Crystal; Theory; Remark; Splitting to the next level [meV]
GaP:Mg (N_Mg = 1.2×10¹⁵ cm⁻³, ε = +0.45%); VASP (r²SCAN); the next with an even envelope; 26.0